(001)-oriented SrTiO₃/SrHfO₃ perovskite superlattice, repeating sequence of 1 then 3 cation planes, unstressed cell; r2SCAN+rVV10 (remark: not checked against measurements); formation energy relative to 0.25 perovskite SrTiO₃ + 0.75 perovskite SrHfO₃: 40.9 meV per formula unit